We ran HSE06 on r2SCAN geometries on an O atom (bonded to 1 In, 2 Ga and 1 Zn; 3.50 Å from the defect) at interstitial H (charge -1; as H on metal; nearest metals In at 1.9 Å, In at 2.0 Å, Zn at 2.2 Å, Ga at 3.2 Å and Zn at 3.3 Å) in InGaZnO4 (amorphous, low density, 5.53 g/cm³) (remark: such values missed their lab check; a learned potential made the glass; usually not the lowest form at this charge) and found that its NQCC C_Q for ¹⁷O is 2.51 MHz.